Simulation summary

When SnS-structured SnS in the monolayer limit (optimized after seeding polar displacements) is calculated with HSE06 on r²SCAN+rVV10 geometries (remark: not checked against measurements), the in-plane electric polarisation (P_2D) is 341 pC/m and the effective charge per metal atom averaged over the polar displacement is 4.3 e.